Calculated properties

At the HISS level, near-interfacial V_O in an amorphous La2O3/SiO2 bilayer, both layers amorphous (0.5 Å into the amorphous La2O3 from interface 1, total charge 0, reaction: the O vacancy + H2 → 2 H on its cations) (remark: one path at one site in one model; not checked against measurements) shows an energy of the initial state relative to the neutral site alone and H2 in the gas of 0.42 eV, an energy of the transition state relative to the neutral site alone and H2 in the gas of 0.68 eV and an energy of the final state relative to the neutral site alone and H2 in the gas of -0.57 eV.